Calculated properties

Task: estimate the r2SCAN result for BaCuBSe$_{3}$(001) surface (C2/m, no. 12) (slab thickness = 7.1 Å).
Answer: conduction band minimum below the vacuum level 3.13 eV

Task: estimate the TM result for Co substituting for Ir (site 1 of 3) in La2TiIr4Ge3 (C222) (1 in 12) (remark: doubtful: it includes the strain energy of another functional's geometry).
Answer: substitutional energy 0.68 eV